Simulation summary

crystal	symmetry	case	theory	remark	result
Ba2InGaO5	Imma	In on Ga's site	r²SCAN with HSE06 band edges	-	unpaired-electron count n_unp at a net charge of +1 1; unpaired-electron count n_unp at a net charge of 0 0.00
As2Se3	P-1	N on Se's site, site 2i at 0.32 0.78 0.89	r²SCAN+rVV10 with HSE06 band edges	further charges may be stable	unpaired-electron count n_unp at a net charge of 0 1; unpaired-electron count n_unp at a net charge of -1 0.00